Calculations on In6WO12 [R-3] with r2SCAN+rVV10, harmonic yield a lowest Γ-point optical phonon frequency (r2SCAN, negative if imaginary) of 94 cm-1, a highest zone-centre mode frequency from r²SCAN, neglecting LO–TO splitting of 825 cm-1, a minimum r2SCAN phonon frequency at cell-doubling zone-boundary points (negative if imaginary) of 54 cm-1, a largest imaginary phonon frequency (r2SCAN, given as negative, 0 if none) of 0 cm-1, a highest frequency in the r²SCAN phonon dispersion of 827 cm-1 and a r²SCAN mean phonon frequency of 338 cm-1.
With DFT (LDA), we obtain for ordered ScSe0.25S0.75 [Cmmm] a bulk modulus of 112 GPa.